Simulation summary

revM11 gives PbPtS3Se (C2/m) a calculated minimum direct band gap of 4.603 eV.